[HSEsol] copper zinc tin sulfide (Pmn2₁, #31): theoretical bandgap = 1.18 eV
[HSE06@PBE] ordered Si₀.₅Ge₀.₅O₂ (I4₁md, #109), -2% uniaxial strain along [001]: theoretical E_g^dir = 5.265 eV
[PBE+D3(BJ)] Bi₂Sb₂Se₃Te₃ (Cm, #8): lowest q = 0 optical phonon frequency ν_opt (minus sign if imaginary) = 33.23 cm^-1
[GGA-PBE] Hf2Mo2C3 (R3m), +2% biaxial strain in the (11-20) plane: atomic volume = 13.1 Å³ per atom
[SevenNet-l3i5 (machine-learned potential)] Pb₃Si₃N₈ (R3, #146): C44 = 39.98 GPa, VRH Poisson's ratio = 0.378, longitudinal sound velocity v_l (polycrystalline) = 5.144 km s⁻¹, polycrystalline shear wave velocity = 2.278 km s⁻¹, Debye temperature from elastic wave velocities = 323.7 K
[PET-OMat-S+D3(BJ) (machine-learned potential)] ordered Sn₀.₅Si₀.₅O₂ (Cmmm, #65): lowest q = 0 optical phonon frequency ν_opt (minus sign if imaginary) = 114.2 cm^-1
[MACE-MPA-0 (machine-learned potential)] NaBaZrBiO₆ (F4̄3m, #216): atomic volume = 15.1 Å³ per atom
[r2SCAN+rVV10] PbMgO₂, 2D form: E_vac − E_VBM = 4.69 eV